DFT results

Within r²SCAN+U+rVV10, a neutral Br vacancy defect (Vac_{Br}) in tetragonal cesium cobalt bromide (Cs₃CoBr₅) in I4/mcm, no. 140 (Wyck. 16l, x/a = 0.15, y/b = 0.65, z/c = 0.34, Br-rich chemical potential limit) is found to have a defect formation energy of 2.86 eV. Within DFT (r2SCAN), a random alloy of Cu2ZnSi0.75Ge0.25S4 in Pmn21 is found to have an energy of mixing of 0.6 meV per atom, an Ω (regular solution model) of 0.027 eV per shared site, a density of 4.13 g/cm3 and an excess volume relative to Vegard's law of 0.0 %.